Calculated properties

With DFT (r2SCAN), we obtain for an O atom (bonded to 3 In and 1 Zn; 3.41 Å from the defect) at an O vacancy (charge 0; the missing O was bonded to 4 In; nearest metals In at 1.7 Å, In at 2.2 Å, In at 2.3 Å, In at 2.6 Å and Zn at 3.1 Å) in amorphous indium zinc oxide with an atomic In:Zn ratio of 1:1 (remark: such values missed their lab check; a learned potential made the glass; includes a lasting rearrangement of the glass) a quadrupole coupling C_Q of ¹⁷O of 2.88 MHz and a field-gradient asymmetry η of 0.26. Calculations on substitutional Ir on the Si site (Ir_Si) in 3C-silicon carbide with r²SCAN with HSE06 band edges (remark: a charge may not be stable) yield a highest stable charge of 2 e. Calculations on the gas-phase dissociative electron attachment e⁻ + Sn(iPr)(NMe2) → Sn(iPr)⁻ + NMe2 with B2GP-PLYP-D3(BJ)//ωB97X-D3(BJ) (remark: not checked against measurements) yield a thermochemical threshold energy at 0 K of 1.82 eV. Calculations on O interstitial at the asymmetric Σ75 (3 -4 0)/(2 -11 10) grain boundary in bcc W (52.2°) (site ranked 15 of 117 from the most stable by a learned potential, 0.66 solute atoms per nm²) with r²SCAN + Landauer transport (remark: this method missed its lab check on pure metals' clean boundaries) yield a specific resistance added to the clean boundary's of 0.006 fΩ m², a specific resistance of 1.63 fΩ m², a mean electron reflection probability (incident from the (3 -4 0) grain) of 56.9 %, a mean electron reflection probability (incident from the (2 -11 10) grain) of 57.3 % and a Landauer conductance per area of 0.3499 ×10¹⁵ S/m².